DFT results

Compound	Case	Theory	Remark	Computed band gap [eV]
bilayer of PtSSe (S-Pt-Se from the bottom) on H-MoTe2 in AbA CbA stacking	sites lettered from the bottom, anions in capitals, strained to a common lattice	HSE06 on r2SCAN+rVV10 geometries	not checked against measurements	0.90